First-principles data

- monoclinic HfO2 (-111) surface after fluorination (18.3 × 10¹⁴ F atoms/cm²), Si atom (bonded to 3 H and N) of intact adsorbed SiH3(NiPr2), coverage 0.76 per nm²: r²SCAN+rVV10 (remark: the surface is metastable, as it has a lower form; a bond of the surface opens) shortest bond length Si-H 1.47 Å, longest bond length Si-H 1.56 Å, bond length Si-N 1.68 Å, height above the adsorbate-free surface's top heavy atom 1.3 Å
- p(2×1)-O/Mo(110) (0.5 ML, threefold hollow), Si atom (bonded to 3 H and N) of intact adsorbed SiH3(NMe2), coverage 0.89 per nm²: r²SCAN+rVV10 (remark: at best metastable, as a reacted form is lower) shortest bond length Si-H 1.47 Å, longest bond length Si-H 1.62 Å, bond length Si-N 1.69 Å, height above the adsorbate-free surface's top heavy atom 2.0 Å